wurtzite gallium nitride (P6<sub>3</sub>mc), Pt<sub>Ga</sub>, net spin moment: 2 μB for charge -1, 1 μB for charge -2 by DD-r2SCAN (remark: such values missed their lab check) => vertical photoionization energy (electron release from charge -2) 1.23 eV, vertical emission energy if radiative (hole capture at charge -2) 2.46 eV
COS on the bare copper (111) surface, molecular adsorption, coverage 1.14 nm⁻² by rev-vdW-DF2 (remark: at best metastable, as a reacted form is lower in r2SCAN+rVV10) => shortest bond from adsorbate S to surface Cu 2.56 Å
gaseous Ti(CF3)(OMe)3⁻, doublet, anion of: trimethoxo(trifluoromethyl)titanium by ωB97X-D3(BJ) => zero-point energy 3.682 eV
amorphous SiO2 with 4.1 OH per nm², Mg atom (bonded to 6 C, and to 2 O of the surface) of intact adsorbed MgCp2, coverage 0.69 per nm² by r2SCAN ΔSCF on r2SCAN+rVV10 geometries (remark: its lab check passed, but had no case like this; one small patch, and a learned potential made the glass; the surface is metastable, as it has a lower form; partly dissociated, with a bond stretched by over 18%; its calibration, in a metal, may not carry over) => core-level Mg 2p3/2 binding energy (from the vacuum level of the adsorbate-free surface, calibrated to one measured line) 55.85 eV